Computed values

Compound; Case; Functional; Remark; Net Rh growth per cycle (100 °C) [atoms/nm²]
thermal ALD of rhodium on Rh(211) from (1,5-cyclooctadiene)(cyclopentadienyl)rhodium and O2; doses: 10 Pa for 2 s then 100 Pa for 10 s, with 5 s purges, cod: 1,5-cyclooctadiene; a mean-field microkinetic model on optB88-vdW//rev-vdW-DF2 (worse than guessing on published processes); "this model missed its lab check; depends on steps whose barriers are unknown; every site acts as a step edge in the model; the precursor already loosens a ligand as it lands; the model has no sink for the precursor's carbon, so any that stays limits growth; crowding rests on a rough rule; saturation is unsure, as dense layers rebuild the surface; no growth of Rh, with solid RhO2 favoured; that may be false, as this functional puts deposition too far uphill"; 0.00